Simulation summary

monoclinic TaTe2Br2(110) surface in C2/m, No. 12, slab thickness = 11.1 Å | PBEsol | E_vac − EF: 5.00 eV
rhombohedral Ta7Cr6(10-11) surface in R-3m, No. 166, slab thickness = 8.4 Å | HSE06 | E_vac − EF: 4.05 eV